Task: estimate the vdW-DF2 result for an otherwise clean Nb(110) slab with adsorbed Hf(N(CH3)2)4 (molecular adsorption, coverage 0.81 nm⁻²).
Answer: d$_{min}$(N_ads-Nb_surf) 2.41 Å